First-principles data

Calculations on NbMo2AlC2 in P63/mmc with LAK yield a density of electronic states g(E) within roughly 0.4 eV on either side of the Fermi level of 0.508 states/eV per atom.

With HSE06, we obtain for WVC2 in P-6, #174 a density of electronic states g(E) within roughly 0.4 eV on either side of the Fermi level of 0.243 states/eV per atom.

Calculations on CaAgF4 in I4/mcm, #140 with HSE06 yield a density of electronic states g(E) within roughly 0.4 eV on either side of the Fermi level of 0.427 states/eV per atom.

With PBEsol, we obtain for La3AsPSe in C2/c, #15 a density of electronic states g(E) within roughly 0.4 eV on either side of the Fermi level of 0.343 states/eV per atom, a max. Γ phonon freq. (computed cell) of 241.8 cm^-1 and a mixing enthalpy with respect to Immm La3As2Se and Immm La3P2Se of 1.551 meV/atom.